DFT results

compound & symmetry & system & method & remark & result \\
\hline
In6N5As & P31m & - & DFT (r2SCAN) & - & calculated energy band gap 0.0 eV \\
SnLa$_4$SbSe$_2$ & P2/m, monoclinic & - & r2SCAN+D3(BJ)+SOC & doubtful & mean density of states in a window of roughly ±0.4 eV centred on E$_F$ 0.326 states/eV per atom \\
4H-SnS$_2$ & P6$_3$mc, hexagonal & Cr on the Sn site, 1 out of 8 & optB88-vdW+U+SOC & doubtful: the moment doesn't fit the electron count, so bands are partly filled on this k-mesh & total spin moment per cell 2.627 Bohr magnetons; maximum local spin moment 3.152 Bohr magnetons; maximum magnitude of the site-projected orbital moment 0.024 Bohr magnetons \\
Sn5Ge3Si4 & Pm & In substituting for Sn (site 5 of 5), 1 in 10 & r2SCAN+rVV10+SOC & - & mean density of states in a window of roughly ±0.4 eV centred on E$_F$ 0.117 states/eV per atom \\